Calculated properties

Task: estimate the r2SCAN-D4//ωB97X-D3(BJ) result for the gas-phase dissociative ionization e⁻ + GaCl2(NMe3) → GaCl(NMe3)⁺ + Cl + 2 e⁻ (remark: not checked against measurements).
Answer: thermochemical reaction threshold ΔE(0 K) 10.39 eV

Task: estimate the r2SCAN result for a Zn atom (bonded to 4 O; 3.60 Å from the defect) (the higher in shift of 2 such) at an O vacancy (charge +2; the missing O was bonded to 2 In and 1 Zn; nearest metals In at 2.2 Å, In at 2.5 Å, Zn at 2.7 Å, Ga at 3.4 Å and Ga at 3.5 Å) in amorphous In-Ga-Zn-O (In:Ga:Zn = 1:3:2) (remark: not checked against measurements; a learned potential made the glass; includes a lasting rearrangement of the glass; without the cell's charged background, about 0.2 eV higher per unit of positive charge; with the core hole its sign may differ).
Answer: initial-state Zn 1s binding energy relative to the average for zinc in the defect-free film -0.06 eV and ΔE_B(Zn 1s, initial state) with respect to the same site in the defect-free cell 0.22 eV

Task: estimate the r2SCAN on HSE06 geometries result for interstitial O in α-Al2O3 [R-3c] (charge +1, spin 1/2, about C1 symmetry, nucleus: O with 4 Al at 1.88 to 1.94 Å, 2.3 Å from the atom with the most spin) (remark: in a test radical the isotropic part was over 25% off the all-electron value).
Answer: Fermi contact hyperfine coupling a_iso of ¹⁷O -8.12 MHz and axial component of the ¹⁷O hyperfine tensor, (A∥ − A_iso)/2 -7.51 MHz

Task: estimate the r2SCAN with half a core hole result for an O atom (neighbours Zn at 1.92 Å (which has 4 O), Ga at 1.96 Å (5 O), Zn at 1.96 Å (5 O), Zn at 2.24 Å (5 O)) in amorphous In-Ga-Zn-O (In:Ga:Zn = 1:1:4) (defect-free, quenched sample 1, 1 eV broadening, energy scale calibrated to ZnO's measured peak) (remark: such values missed their lab check; a learned potential made the glass).
Answer: X-ray absorption onset E_onset at the O K edge (0.25 Mb criterion) 531.87 eV, spectral centroid E_c of the oxygen K-edge absorption in the range 528 to 548 eV 539.34 eV, O K-edge XAS peak position (1st of 3 peaks) 533.8 eV, O K-edge XAS peak position (peak 2 of 3) 542.8 eV and oxygen K-edge NEXAFS peak position (3rd peak out of 3) 546.9 eV

Task: estimate the HISS result for interstitial H in amorphous In-Ga-Zn-O with an In:Ga:Zn atomic ratio of 1:2:1 (171-atom sample no. 2) (remark: a learned potential made the glass; not checked against measurements).
Answer: position of the (+1/-1) defect level below the bottom of the conduction band (energetically most favourable site for each charge, hydride centres only at -1) -0.44 eV and energy separation E_C − E_T for the +1/-1 transition between the lowest-energy sites of the two charge states -0.19 eV

Task: estimate the r2SCAN+rVV10 result for Hf(OEt)4 adsorbed on bare Mo(110) (coverage 0.65 per nm², intact).
Answer: substrate deformation energy E_def,sub 0.39 eV, E_def(adsorbate) 2.90 eV, interaction energy of the strained adsorbate and surface in the distortion/interaction analysis -6.95 eV and E_ads,nl (nonlocal dispersion part of the adsorption energy) -1.17 eV

Q: What does PBE0-D3(BJ) give for gaseous HfI2?
A: The permanent electric dipole moment is 0.00 D, the highest occupied molecular orbital (HOMO) energy is -6.06 eV, the calculated ΔE_HOMO-LUMO is 3.47 eV, the zero-point vibrational energy (ZPVE) is 2.5 kJ mol⁻¹, the standard molar entropy at 298 K is 328 J/(mol K) and the harmonic wavenumber of the strongest infrared band is 222 1/cm.

Task: estimate the r2SCAN result for a single interstitial Sn atom in a-AlN (charge 0, mean over cells' lowest sites) (remark: a learned potential made the glass).
Answer: Sn Bader charge -0.10 e and total magnetization 0 μ_B